DFT results

formula, system, theory, remark, "base-10 logarithm of the reaction probability per incident gas molecule at 300 °C, if not blocked by the layer"
reaction Ni(CH2CHCH2)(Cp)* → Ni(CH2CHCH2)* + (Cp)* on Si-terminated NiSi2(111) precovered with 5.2 CH2CHCH2 per nm², 1.15 nm² surface supercell, harmonic transition-state theory on rev-vdW-DF2, "this method missed its lab check on clean surfaces' barriers; counts from the reactant's rearranged layer; the top may be too high, as its layer is in a higher form than the reactant's; the search may have missed a lower arrangement of the layer; a lower path may have been missed; only an estimate, as no saddle converged; may be too fast, as any rise to the separated fragments isn't counted", -36.9